Simulation summary

At the HSE level, the (010) surface of AgInSe2 in Pna21 (17.1 Å film) shows an EA of 4.57 eV.
According to AM05, BiCu6SbTe8 in Amm2, orthorhombic has a density of states N(E) averaged over approximately EF ± 0.4 eV of 0.467 states/eV per atom.
At the r2SCAN+D3(BJ) level, a neutral S antisite on the Se site (S_Se) (site 2 of 3) in Mo2Ta2S5Se3 in P3m1, trigonal (48 atoms/cell) (remark: doubtful: the cells may differ in a second way, such as a distortion that only some of them made, so their differences needn't come from the stated change) shows a density of states N(E) averaged over approximately EF ± 0.4 eV of 0.335 states/eV per atom.
According to HSE, ZnLa2BaS5 in I4/mcm, tetragonal has a calculated largest energy gap near the Fermi level of 2.293 eV and a calculated ε(lowest unoccupied) − ε(highest occupied) of 2.293 eV.
According to GGA-PBEsol, a substitutional S impurity at the O site (S_O) (site 3 of 3) in Ta2O5 (tantala) in Cmmm, orthorhombic (substitution level 1/30) has a ΔE_sub of 4.02 eV.
According to DFT-LDA, the (110) CoCrTi2 surface in P4/mmm, tetragonal (8.4 Å thin film) has a density of states N(E) averaged over approximately EF ± 0.2 eV of 1.032 states/eV per atom, a spin polarization P close to the Fermi level of -35.08 % and a max. atomic spin moment ms of 2.788 μ_B.
According to MS-B86bl, a (100)-oriented film of PtSiS (thickness ≈ 9 Å, Te substituted for the outermost S) has an EA of 4.39 eV.
At the r²SCAN level, a substitutional W impurity at the Zr site (W_Zr) (site 1 of 2) in Zr6HfSc in P-6m2, hexagonal (substitution level 1/18) shows a cell parameter a of 6.439 Å, a lattice parameter c of 5.091 Å, a mean dopant–neighbour distance over the 12 closest atoms of 3.124 Å and a per-atom volume change ΔV/V0 of -2.062 %.